Simulation summary

Compound, Symmetry, Case, Theory, Atomic volume [A^3/atom]
Ni-Cu compound Ni4Cu3, #139, -1.5% isotropic strain within the (001) plane, PBEsol, 11